DFT results

LAK predicts that Ta2WN3 [Amm2] has a D(E) averaged from about 0.2 eV below to about 0.2 eV above EF of 0.349 states/eV per atom.
optPBE-vdW gives TaVSi [Imma] a D(E) averaged from about 0.2 eV below to about 0.2 eV above EF of 0.725 states/eV per atom.
PBEsol predicts that CoAu2CuSn2 [Immm] (remark: not the ground state) has a D(E) averaged from about 0.2 eV below to about 0.2 eV above EF of 0.628 states/eV per atom, a spin polarisation of the electronic states near the Fermi level of -33.79 %, an isotropic shear modulus μ (Hill approximation) of 32.03 GPa, an aggregate Young's modulus Y (VRH) of 88.18 GPa, a largest local magnetic moment (spin contribution) of 0.903 Bohr magnetons and a VRH Poisson's ratio of 0.376.
WC gives Ta3W2Co [P4/mmm] a D(E) averaged from about 0.2 eV below to about 0.2 eV above EF of 0.852 states/eV per atom.
vdW-DF3-opt1 gives AuCu6Zn [P4/mmm] a D(E) averaged from about 0.2 eV below to about 0.2 eV above EF of 0.264 states/eV per atom.
GAM gives SrPdPt2O6 [Cmmm] a D(E) averaged from about 0.2 eV below to about 0.2 eV above EF of 0.207 states/eV per atom.
HSE06 predicts that Sc2O [P4/nmm] has a D(E) averaged from about 0.2 eV below to about 0.2 eV above EF of 0.548 states/eV per atom.
PBEsol predicts that Al3BP3Sb [P3m1] (at 2 GPa) has a D(E) averaged from about 0.2 eV below to about 0.2 eV above EF of 0.153 states/eV per atom.
LDA predicts that CoPdAg2In [P3m1] (+0.8% biaxial strain in the (0001) plane) has a D(E) averaged from about 0.2 eV below to about 0.2 eV above EF of 1.346 states/eV per atom, a spin polarisation of the electronic states near the Fermi level of -71.57 % and a largest local magnetic moment (spin contribution) of 1.707 Bohr magnetons.
r²SCAN predicts that Hf4RhIn [P4/mmm] (-2.4% biaxial strain in the (001) plane) has a D(E) averaged from about 0.2 eV below to about 0.2 eV above EF of 0.627 states/eV per atom, an energy relative to the unstrained structure of 7.611 meV/atom and an average in-plane normal stress (+ tensile, − compressive) of -2.415 GPa.
LDA gives La3N2 [R-3m] (on the lattice of Y3N2) a D(E) averaged from about 0.2 eV below to about 0.2 eV above EF of 0.360 states/eV per atom.
r2SCAN+rVV10 gives VSi2 [Fddd] (-1.5% biaxial strain in the (100) plane, other dimensions held) a D(E) averaged from about 0.2 eV below to about 0.2 eV above EF of 0.429 states/eV per atom, an energy relative to the unstrained structure of 8.831 meV/atom and an average in-plane normal stress (+ tensile, − compressive) of -7.885 GPa.
LDA (VWN) predicts that Pt6Al2B [Fm-3m] has a D(E) averaged from about 0.2 eV below to about 0.2 eV above EF of 0.476 states/eV per atom.
r²SCAN predicts that Sc2PtCuAl4 [Amm2] has a D(E) averaged from about 0.2 eV below to about 0.2 eV above EF of 0.273 states/eV per atom.
LDA (VWN) gives TaBS [R-3m] a D(E) averaged from about 0.2 eV below to about 0.2 eV above EF of 0.171 states/eV per atom.
HSE12s predicts that MgMoIr2 [P4/mmm] has a D(E) averaged from about 0.2 eV below to about 0.2 eV above EF of 0.403 states/eV per atom and a ⟨vF⟩ of 8.127 10⁵ m/s.
LDA (VWN) gives MoTiSe2Te2 [P2/m] (on the lattice of HfTiSe2Te2) a D(E) averaged from about 0.2 eV below to about 0.2 eV above EF of 0.949 states/eV per atom, a spin polarisation of the electronic states near the Fermi level of 1.43 % and a largest local magnetic moment (spin contribution) of 0.439 Bohr magnetons.
r²SCAN gives NbTiN2 [Pmc2_1] (on the lattice of NbMoN2) a D(E) averaged from about 0.2 eV below to about 0.2 eV above EF of 0.608 states/eV per atom.
r²SCAN predicts that Sr2BiO2 [I4/mmm] has a D(E) averaged from about 0.2 eV below to about 0.2 eV above EF of 0.522 states/eV per atom.
PBEsol predicts that GeSiC [P3m1] (at 3 GPa) has a D(E) averaged from about 0.2 eV below to about 0.2 eV above EF of 0.217 states/eV per atom.
HSEsol predicts that ZrNbTa2Ge2 [P4mm] has a D(E) averaged from about 0.2 eV below to about 0.2 eV above EF of 0.312 states/eV per atom, a single-crystal elastic constant C11 of 217.2 GPa, a single-crystal elastic constant C12 of 246.2 GPa, a single-crystal elastic constant C13 of 94.32 GPa, a single-crystal elastic constant C33 of 387.7 GPa and a single-crystal elastic constant C44 of 49.96 GPa.
r²SCAN gives Ba2TiS2Te2 [I4/mmm] (on the lattice of Ba2ZrS2Te2) a D(E) averaged from about 0.2 eV below to about 0.2 eV above EF of 0.187 states/eV per atom.
LDA predicts that BaCd5 [P6/mmm] (on the lattice of BaAg5) (remark: doubtful) has a D(E) averaged from about 0.2 eV below to about 0.2 eV above EF of 0.347 states/eV per atom.
vdW-DF-cx predicts that CaAl3Ge [Cm] has a D(E) averaged from about 0.2 eV below to about 0.2 eV above EF of 0.474 states/eV per atom.
MGGAC gives SnHg3Se2Te2 [Fmm2] (on the lattice of SnPb3Se2Te2) a D(E) averaged from about 0.2 eV below to about 0.2 eV above EF of 0.220 states/eV per atom.
PBEsol predicts that WMoN [P4/nmm] has a D(E) averaged from about 0.2 eV below to about 0.2 eV above EF of 0.411 states/eV per atom.
PBEsol gives Hf2CAl [R3m] a D(E) averaged from about 0.2 eV below to about 0.2 eV above EF of 0.299 states/eV per atom, a ⟨vF⟩ of 5.241 10⁵ m/s, an isotropic shear modulus μ (Hill approximation) of 105.0 GPa, an aggregate Young's modulus Y (VRH) of 252.6 GPa, a single-crystal elastic constant C11 of 296.0 GPa and a single-crystal elastic constant C12 of 72.27 GPa.
HSE12s gives PbSi3CGe3 [Amm2] a D(E) averaged from about 0.2 eV below to about 0.2 eV above EF of 0.211 states/eV per atom.
HISS predicts that Co2PdPt5 [I4/mmm] (-1.2% uniaxial strain along [001]) has a D(E) averaged from about 0.2 eV below to about 0.2 eV above EF of 0.446 states/eV per atom, a spin polarisation of the electronic states near the Fermi level of -22.47 %, a largest local magnetic moment (spin contribution) of 2.570 Bohr magnetons and an axial stress under uniaxial loading (tensile positive) of -1.777 GPa.
PBEsol+D3(BJ) predicts that Cu3AsTe4 [P-43m] (at 0.5 GPa) has a D(E) averaged from about 0.2 eV below to about 0.2 eV above EF of 0.438 states/eV per atom.
LDA gives ZnMoN2 [P6_3mc] (+3% biaxial strain in the (10-10) plane, other dimensions held) a D(E) averaged from about 0.2 eV below to about 0.2 eV above EF of 0.052 states/eV per atom.
PBEsol gives Mg2La3Ga [Cmmm] (remark: doubtful: the average over energy may be far from the value at the Fermi level itself, and can even change the other way) a D(E) averaged from about 0.2 eV below to about 0.2 eV above EF of 1.024 states/eV per atom.